Q: What does r2SCAN+rVV10 give for the W/o-ZrO₂/W stack in short circuit ((001)-oriented Pca2_1 film, (110)-oriented metal) (8 cation planes thick, bcc W strained to fit the film, abrupt single-domain model, polarization counted from cubic fluorite, with 1/2 O removed for each outermost cation at its top interface, polarized toward the top interface) (remark: not checked against measurements)?
A: The out-of-plane electric field in the film (negative if it opposes the polarization) is -1.1 MV/cm.

Q: What does PBEsol in Quantum ESPRESSO on r2SCAN+rVV10 geometries give for a zero-bias junction of FE Hf₀.₅Zr₀.₅O₂(001) (Pca2_1) with N-terminated MoN(0001) on both sides (8 cation planes thick, ordered alloy, NiAs-type MoN strained to fit the film, abrupt single-domain model, polarization counted from cubic fluorite) (remark: not checked against measurements; the electrode is strained by up to 8.1%; an electrode reconstructed)?
A: The out-of-plane electric field in the film (negative if it opposes the polarization) is 3.8 MV/cm.